Computed values

BaMoRuP2 (space group I-4m2) was studied in HSE06, where its calculated electronic band gap equals 0.00 eV.